Calculated properties

| formula | symmetry | functional | result |
|---|---|---|---|
| rhombohedral Al$_{4}$C$_{2}$Sn | R3m | PET-MAD-S 1.6 (machine-learned potential) | elastic constant C11 192.0 GPa; elastic constant C12 82.10 GPa; elastic constant C13 41.78 GPa; elastic constant C33 81.87 GPa; elastic constant C44 -280.9 GPa |
| TaCrN2 | P-6m2 | DFT-PBE | density of states within about 0.2 eV of the Fermi level 0.622 states/eV per atom; mean Fermi velocity 1.939 10⁵ m/s; spin polarisation near the Fermi level 73.38 %; largest spin moment on one atom 0.829 μB |